Computed values

Within PBEsol, MgCdHgSe3 (P3m1) is found to have a density of 5.718 g/cm³, a mean distance to the nearest neighbour of 2.610 Å, a lattice constant a of 4.296 Å, a lattice constant c of 10.44 Å and a mean distance from the Se site to its 4 nearest neighbours of 2.624 Å.

AuAg3In (R3m) (-1.5% biaxial strain in the (0001) plane) was studied in PBEsol, where its volume equals 18 Å³/atom.

TiNiCu2Al8 (P422) (+2.4% biaxial strain in the (110) plane) was studied in SevenNet-l3i5 (machine-learned potential), where its volume equals 16 Å³/atom.

ordered Ge₀.₂₅Si₀.₇₅O₂ (No. 71) (at a pressure of 4 GPa) was studied in rigid-ion Morse (force field) (remark: without LO-TO splitting), where its top optical phonon equals 1052 cm-1.

Within PBEsol, CaNi₂As₂ (No. 139) is found to have a volume of 16 Å³/atom.

Within LDA, γ′-Fe₄C (spin-unpolarized) is found to have a density of states within about 0.4 eV of the Fermi level of 2.083 states/eV per atom.

β-Sn3N4 (P63/m) (-3% biaxial strain in the (0001) plane) was studied in r2SCAN, where its volume equals 16 Å³/atom.

Within r2SCAN, Nb2TiWO8 (Cm) (+1.5% uniaxial strain along [001], other dimensions held) (remark: doubtful) is found to have an energy relative to the unstrained cell of -6.020 meV/atom.

gamma′-Ni₃Al (No. 221) was studied in WC, where its volume equals 11 Å³/atom.

Within PBE, Mo₃Mn₂FeB (No. 227) is found to have a volume of 12 Å³/atom.

Within MACE-MPA-0 (machine-learned potential), AgO (No. 131) is found to have a lowest optical phonon at the zone centre (negative if imaginary) of 91.78 cm⁻¹.

α-Ca (at a pressure of 2 GPa) was studied in LDA, where its density of states within about 0.2 eV of the Fermi level equals 1.074 states/eV per atom, its mean Fermi velocity equals 2.876 10⁵ m/s, its Drude plasma energy (mean over directions) equals 2.312 eV and its resistivity times mean free path, ρλ (mean over directions) equals 24.93 10⁻¹⁶ Ω m².

Within PET-MAD-S 1.6 (machine-learned potential), Li₂GaAlO₄ (No. 12) (+2% biaxial strain parallel to (001)) is found to have a volume of 9 Å³/atom.

Ca2TiSiO6 (P4/mmm) (+1% uniaxial strain along [110], other dimensions held) was studied in SevenNet-l3i5+D3(BJ) (machine-learned potential), where its energy relative to the unstrained cell equals 1.192 meV/atom and its uniaxial stress, positive in tension equals 3.630 GPa.

Within PBEsol, HfSiO₄ (No. 4) (biaxially strained by -3% in the (001) plane, cell otherwise fixed) is found to have a mean electron mass of 0.65 m_e.

In experiments on BaTiO3 (P4mm), the smallest direct gap is 3.05 eV (tetragonal, single crystal, 298 K, from k^2 extrapolation, optical absorption edge). tetragonal BaTiO3 (P4mm) was studied in PBE, where its calculated smallest direct gap equals 2.261 eV.